Calculated properties

Formula	System	Method	Remark	per-cell infrared absorption intensity for light polarized normal to the surface [km/mol]
amorphous SiO2 with 4.1 OH per nm²	band of the wag of CH2 bonded to C and N (mixed with the umbrella of CH3 bonded to C; 2 modes per cell) at the reacting site before the step (O)2Hf(NEtMe)2* + H2O → (O)2Hf(NEtMe)(OH)* + HNEtMe (earlier: Hf(NEtMe)4 binds at O-H and loses NEtMe as HNEtMe, then the grafted group loses NEtMe as HNEtMe to another O-H), 1.5 nm² cell	PBEsol	not checked against measurements; one small patch, and a learned potential made the glass	2.4